Computed values

Compound & Space group & Functional & Excess of the least direct gap over the band gap by HSE06 with spin-orbit coupling [eV] & Narrowing of HSE06's band gap by spin-orbit coupling [eV] \\
\hline
orthorhombic gallium monoiodide (GaI) & Cmcm, #63 & HSE06 with spin-orbit coupling & 0.00 & 0.10 \\